First-principles data

Compound & Case & Method & Remark & Result \\
\hline
hydroxylated ($\bar{1}$11) surface of monoclinic HfO$_{2}$ (2.3 terminal OH/nm², 2.3 bridging OH/nm², 2.3 H$_{2}$O/nm²) & C atom (in C4F5; bonded to 2 F and C) of reacted hexafluorobutadiene (split into F (on Hf) and C4F5 (on O)), areal coverage of 0.76 per square nanometer & r2SCAN on r2SCAN+rVV10 geometries & other products may be lower; less sure, as electrons probably drifted into a level that the hole pulls down & Q$_{Bader}$ of C (final state, incl. core-hole charge) 0.26 e; adsorbate Bader electron gain in the core-hole state (overstates charge transfer) 0.19 \\
bare (100)-oriented silicon surface with asymmetric dimers in a primitive (2×2) pattern & C atom (bonded to 3 H and C; one of 4 alike) of intact adsorbed Zr(NEtMe)4, areal coverage of 0.42 per square nanometer & r2SCAN on r2SCAN+rVV10 geometries & partly dissociated, with a bond stretched by over 18% & Bader effective charge of carbon in the ground state -0.02 e; Q$_{Bader}$ of C (final state, incl. core-hole charge) -1.12 e; adsorbate Bader electron gain in the core-hole state (overstates charge transfer) 0.21; range of initial-state C 1s core-level shifts among like atoms (max − min) 0.23 eV \\
Ru(0001), with a full layer of H in fcc hollows & C atom (bonded to 2 H and 2 C) of intact adsorbed (3-aminopropyl)triethoxysilane, coverage 0.63 per nm² & r2SCAN on r2SCAN+rVV10 geometries & at best metastable, as a reacted form is lower; the hole is probably overscreened in this small cell & Q$_{Bader}$ of C (final state, incl. core-hole charge) -1.03 e; adsorbate Bader electron gain in the core-hole state (overstates charge transfer) 0.26 \\